DFT results

[r2SCAN molecular dynamics] HfO2, recoil event initiated on the oxygen sublattice, monoclinic baddeleyite structure, axes a < b < c, β = 99°, bonded to 4 Hf, 192-atom cell at 0 K, kicked along [-1 0.34 0.28], 20° from pointing at a bonded neighbour, on a line that passes 0.7 Å from the Hf atom 2.0 Å ahead, one trajectory after a recoil of 29.7 eV (remark: the pseudopotentials are a few % off in the closest collision): distance of the struck atom from its site (at 3.01 fs) = 0.56 Å, distance of the struck atom from its site (at 3.65 fs) = 0.67 Å, distance of the struck atom from its site (at 5.89 fs) = 0.98 Å, distance of the struck atom from its site (at 8.82 fs) = 1.13 Å, distance of the struck atom from its site (at 12.27 fs) = 1.21 Å, distance of the struck atom from its site (at 18.48 fs) = 1.42 Å